Computed values

the reaction Hf(NH3)CpCl3* → HfCpCl3* + NH3* on Hf/N-terminated HfN(100) by rev-vdW-DF2 (remark: the barrier may be far too high, as the path may not begin at the reactant's lowest pose) => Hf-N separation at the saddle point for the dissociating bond 3.05 Å, abs(ν_imag) at the TS, rigid slab 86 cm^-1, total net Bader charge of the adsorbed species in the TS geometry -0.85 e, ZPVE correction to the forward barrier height 0.06 eV